{"compound": "BaS", "space_group": "F-43m", "method": "BEEF-vdW", "K_0 [GPa]": 27, "experimental value": "BaS (Fm-3m): bulk modulus 55.6 GPa"}